DFT results

formula & space group & system & method & remark & calculated energy band gap [eV] & experiment \\
\hline
C10H12N2O4 & P-1, no. 2 & - & r2SCAN+D3(BJ) & - & 4.38 & - \\
Bi2MgSn2 & Cmc21, no. 36 & - & WC & - & 0.00 & - \\
Co2IrSi5Ti & P3m1, no. 156 & +1% biaxial (0001) strain at constant perpendicular cell length & LDA & - & 0.00 & - \\
Cs4IrS4 & C2/m, no. 12 & -1.5% uniaxial strain parallel to [100] & HSE06 & not the ground state & 0.93 & - \\
F14N2Pd & I4/m, no. 87 & biaxially strained by +4.5% in the (001) plane & r2SCAN+rVV10 & - & 2.85 & - \\
F6HPd & C2/m, no. 12 & - & r2SCAN+D3(BJ) & - & 0.00 & - \\
Nb2Si10TaV2 & I4/mmm, no. 139 & P = 2.5 GPa & OFR2 & - & 0.00 & - \\
TlAsP2O6 & P21 & - & HSE06 & - & 4.83 & - \\
C6H3Cl2NO2 & P21/m & at 6 GPa & HSE06+D3(BJ) & - & 2.75 & - \\
ZrCoSi & Pnma & -1.5% biaxial strain in the (100) plane & HISS & - & 0.00 & - \\
BrCl14P3 & I4/m, no. 87 & -1% uniaxial strain parallel to [110] & HSE06 & - & 2.82 & - \\
MoS2Se2Sn & Pm, no. 6 & P = 4 GPa & PBEsol+DMFT & - & 0.00 & - \\
CoCu4Ni3 & I4/mmm, no. 139 & P = 15 GPa & PBEsol+DMFT & - & 0.00 & - \\
InS3Sc & P2/m, no. 10 & - & HSE06 & - & 1.72 & - \\
RhAl2 & Fm-3m & - & HSE06 & - & 0.00 & - \\
Na4P2Zn & R-3m, no. 166 & - & vdW-DF-cx & - & 0.98 & - \\
BaNiPdP4 & I-4m2 & -1% uniaxial strain along [100] & PBEsol+DMFT & - & 0.00 & - \\
As7B6In & R3, no. 146 & - & SOGGA & - & 1.03 & - \\
AgCoCuSn & Pmmm, no. 47 & - & r2SCAN & - & 0.00 & - \\
S2Sb2Se & - & two-dimensional crystal, biaxially strained in plane by +1.5% & HSE06@PBE & - & 1.50 & - \\
Ag4Co & Ibam & +1.5% uniaxial strain along [100] & rev-vdW-DF2 & - & 0.00 & - \\
Cs2N3Br & P4/mbm & - & HSEsol & - & 5.14 & - \\
SeO3 & Cmcm & at 2 GPa & DD-PBE0 & - & 5.94 & - \\
Ag5Mn2Sb & I4/mmm & on the lattice of Pd5Mn2Sb & HSE06 & - & 0.00 & - \\
AgBi & Pmma, no. 51 & at the lattice parameters of CuBi & vdW-DF2 & - & 0.00 & unstrained AgBi (phase not stated): band gap = 0 eV (a metal, no gap) \\
GaO5SrTa & C2/c, no. 15 & - & HSE06 & - & 5.16 & - \\
brownmillerite Sr2In2O5 & Ima2 & +0.8% biaxial strain in the (100) plane & r2SCAN & - & 1.47 & - \\
MgIn2HfO6 & R-3 & - & r2SCAN & - & 3.18 & - \\
MnZn13 & C2/m & - & HSEsol & - & 0.00 & - \\
CuZrF6 (copper(II) hexafluorozirconate) & P-3, no. 147 & - & AM05 & - & 0.00 & - \\
Sc2MnAgC & P4/mmm & - & HSE06 & not the ground state & 0.00 & - \\
CoAl2SO8 & Cmmm & - & HSE12s & - & 1.69 & - \\